gaseous Hf(OiPr)3, name: triisopropoxohafnium | PBE0-D3(BJ)//ωB97X-D3(BJ) (remark: not checked against measurements) | vertical ionization energy 6.05 eV | IP_ad 5.67 eV | electron affinity at the fixed neutral geometry 0.22 eV | adiabatic electron affinity EA_ad 0.27 eV | VDE of the anion 0.33 eV
gaseous Hf(NHMe)4, name: tetrakis(methylamido)hafnium | PBE0-D3(BJ)//ωB97X-D3(BJ) (remark: not checked against measurements) | vertical ionization energy 7.59 eV | IP_ad 7.16 eV
gaseous Zr(MeCp)2Me(OMe), name: methoxo(methyl)bis(methylcyclopentadienyl)zirconium | ωB97M-V//ωB97X-D3(BJ) (remark: not checked against measurements) | vertical ionization energy 7.93 eV | IP_ad 7.40 eV
gaseous ZrCl2(NH2), name: amidodichlorozirconium | PBE0-D3(BJ)//ωB97X-D3(BJ) (remark: not checked against measurements) | vertical ionization energy 7.28 eV | IP_ad 7.11 eV | electron affinity at the fixed neutral geometry 0.64 eV | adiabatic electron affinity EA_ad 0.75 eV | VDE of the anion 0.99 eV
gaseous SiF4(thf), name: tetrafluoro(tetrahydrofuran)silicon | r2SCAN-D4//ωB97X-D3(BJ) (remark: not checked against measurements) | vertical ionization energy 10.54 eV | adiabatic ionization energy (AIE) with the cation as a loose complex of fragments 9.02 eV
gaseous Cu(NH3), name: amminecopper | ωB97M-V//ωB97X-D3(BJ) (remark: not checked against measurements) | vertical ionization energy 5.76 eV | IP_ad 5.68 eV | electron affinity at the fixed neutral geometry 0.18 eV
gaseous AlCl2(OMe), name: dichloro(methoxo)aluminium | ωB97M-V//ωB97X-D3(BJ) (remark: not checked against measurements) | vertical ionization energy 11.09 eV | IP_ad 10.27 eV | adiabatic electron affinity EA_ad 0.80 eV | VDE of the anion 2.28 eV
gaseous XeF2, name: xenon difluoride | PBE0-D3(BJ)//ωB97X-D3(BJ) (remark: not checked against measurements) | vertical ionization energy 12.23 eV | IP_ad 12.20 eV | electron affinity at the fixed neutral geometry 0.64 eV | adiabatic electron affinity EA_ad 2.69 eV | VDE of the anion 4.15 eV
gaseous CF3OCH3, name: methyl trifluoromethyl ether | ωB97M-V//ωB97X-D3(BJ) | vertical ionization energy 12.18 eV | IP_ad 11.34 eV
gaseous AlH(OiPr), name: hydrido(isopropoxo)aluminium | B2GP-PLYP-D3(BJ)//ωB97X-D3(BJ) (remark: not checked against measurements) | vertical ionization energy 7.58 eV | IP_ad 6.62 eV | electron affinity at the fixed neutral geometry 0.70 eV | adiabatic electron affinity EA_ad 1.06 eV | VDE of the anion 1.42 eV
gaseous RuOF2, name: difluorooxoruthenium | B2GP-PLYP-D3(BJ)//ωB97X-D3(BJ) (remark: not checked against measurements; spin-contaminated) | vertical ionization energy 11.14 eV | electron affinity at the fixed neutral geometry 1.88 eV | adiabatic electron affinity EA_ad 2.37 eV | VDE of the anion 2.63 eV
gaseous SeCl(NMe2), name: chloro(dimethylamido)selenium | PBE0-D3(BJ)//ωB97X-D3(BJ) (remark: not checked against measurements) | vertical ionization energy 8.62 eV | IP_ad 8.01 eV | adiabatic EA (anion relaxes to weakly associated fragments) 1.61 eV | VDE (anion optimizes to a loose complex of fragments) 3.76 eV